Computed values

PBEsol on HSE06 geometries run on wurtzite AlN (P63mc), Si on Al's site next to interstitial N, charge -1, spin 1/2, about C1 symmetry, nucleus: N with 1 Si at 1.82 Å and 3 Al at 1.89 to 1.90 Å, 1.82 Å from the atom with the most spin, mean of 2 alike (remark: this charge is never the stable one) finished: isotropic ¹⁴N hyperfine coupling a = 45.3 MHz, axial ¹⁴N hyperfine coupling b (A∥ = a + 2b) = 2.67 MHz, quadrupole coupling eQVzz/h of ¹⁴N = 0.91 MHz, net spin on the atom (in its Voronoi cell) = 0.073 electrons